{"formula": "β-silicon nitride", "case": "iridium in an interstitial position, defect charge 0, electron spin 1/2, point symmetry ~C1", "xc": "DD-PBE0 on HSE06 geometries", "net spin magnetization summed over all Ir sites [electrons]": 0.80, "net spin magnetization summed over all N sites [electrons]": 0.20, "net spin magnetization summed over all Si sites [electrons]": 0.00}